DFT results

With r²SCAN + T-matrix and Boltzmann transport, we obtain for barium incorporated on the indium sublattice in ZnInGaO$_{4}$ (indium gallium zinc oxide) (space group R3m) (ordered approximant, 1e20 defects/cc, each with charge -1, excl. free-carrier scattering, directional avg.) (remark: this method missed its lab check on dopants that give free carriers; the defect's scattering is probably a little low; the real, disordered material conducts heat much less well) a phonon thermal conductivity at 300 K with mean free paths limited to 20 nm by boundary scattering of 5.11 W/(m K), a phonon thermal conductivity at 300 K with mean free paths limited to 100 nm by boundary scattering of 8.61 W/(m K) and a phonon thermal conductivity at 300 K with mean free paths limited to 1000 nm by boundary scattering of 13.8 W/(m K).